Computed values

[r²SCAN] ordered ScSe0.5S0.5 (P-6m2, No. 187), (10-12) facet: E_surf = 1.0 J m-2